crystal & space group & functional & remark & net magnetic moment μ [μB per atom] \\
\hline
La₂CoSnO₆ & P4/mmm, No. 123 & vdW-DF-C09 & doubtful & 0.05 \\